Formula; Space group; Method; Remark; Result
tetragonal W₅V₂; I4/mmm; PET-OMat-S (machine-learned potential); without LO-TO splitting; maximum zone-center phonon frequency (no LO-TO splitting) 310 1/cm
Mo4CoPt2Ni; Amm2; DFT (PBEsol); -; volume per atom 13.9 A^3/atom